First-principles data

ScPt2In7 [I4/mmm]
functional: r2SCAN
reflectivity at 450 nm: 65 %
reflectivity at 550 nm: 63 %
reflectivity at 633 nm: 59 %
reflectivity at 650 nm: 59 %

LiCe3(PO4)4 [P1]
functional: r2SCAN+U
convex hull distance ΔE_hull: 0.0 meV atom⁻¹
D_calc: 4.46 g/cm3

Ca2CuWO6 [P21/c]
functional: r2SCAN
magnetization M: 0.00 μB/atom

Li3GdAs2 [P-3m1]
functional: r2SCAN
Gd 5d electron count per atom (filled states): 2.0
Gd 4f electron count per atom (filled states): 7.1
occupied Gd 4f band center relative to the valence band maximum: -5.39 eV
As 4s electron count per atom (filled states): 1.6
occupied As 4s band center relative to the valence band maximum: -10.33 eV
As 4p electron count per atom (filled states): 4.4